NaCa4B3N6 [Im-3m] was studied in PBEsol, where its elastic constant C44 equals 33.26 GPa, its Poisson's ratio (Hill average) equals 0.267, its longitudinal speed of sound in a polycrystal equals 7.611 km/s, its transverse speed of sound in a polycrystal equals 4.292 km/s and its elastic Debye temperature equals 600.1 K.
Within HSEsol, W2GeP [P4mm] is found to have a volume of 14.1 Å³ per atom.
Li2GaRhO4 [P2/m] was studied in r2SCAN, where its volume equals 9.1 Å³ per atom.
AgCu5 [P4/mmm] (-1.5% uniaxial strain along [110]) was studied in EAM (force field) (remark: without LO-TO splitting), where its top optical phonon equals 254 cm⁻¹.
Al5W [R32] (+3.6% uniaxial strain parallel to [1-100]) was studied in HSE06 (remark: without LO-TO splitting), where its top optical phonon equals 410 cm⁻¹.
Within SevenNet-0 (machine-learned potential), Al4CdP4Te [R3m] (-1% uniaxial strain parallel to [11-20]) (remark: without LO-TO splitting) is found to have a top optical phonon of 410 cm⁻¹.
Pt (uniaxial [111] strain of +3%, laterally clamped) was studied in HSE06, where its density of states within about 0.2 eV of the Fermi level equals 1.371 states/eV per atom and its mean Fermi velocity equals 5.141 10⁵ m/s.
Within r2SCAN, CoGe2 [Cmce] (biaxially strained by -0.75% in the (001) plane) is found to have a lowest optical phonon at the zone centre (negative if imaginary) of 119.1 cm⁻¹.